| compound | symmetry | functional | result |
|---|---|---|---|
| SrAlAgSn₂ | No. 119 | r2SCAN | electronic density of states near the Fermi level (within about 0.2 eV) 0.308 states/eV per atom; isotropically averaged Drude plasma energy 3.411 eV; ab-plane unscreened plasma frequency 3.700 eV; intraband plasma frequency ωp (E ∥ c) 2.744 eV; direction-averaged resistivity scaling figure of merit (ρ0λ) 27.82 10⁻¹⁶ Ω m²; ab-plane ρ × λ 24.17 10⁻¹⁶ Ω m² |
| Ag₂SnH₆ | No. 225 | r2SCAN | electronic density of states near the Fermi level (within about 0.2 eV) 0.041 states/eV per atom |